Calculated properties

potassium palladium platinum sulfide K2PdPt3S6 (space group #166) by optB86b-vdW => net magnetic moment μ 0.00 μB per atom
W-Ru compound WRu3 (space group #187) by r2SCAN meta-GGA => net magnetic moment μ 0.00 μB per atom
cobalt nickel zinc silicide CoNi4Zn2Si8 (space group #119) by r2SCAN meta-GGA => net magnetic moment μ 0.00 μB per atom
rhombohedral tricalcium silicate (space group #160) by r2SCAN meta-GGA => net magnetic moment μ 0.00 μB per atom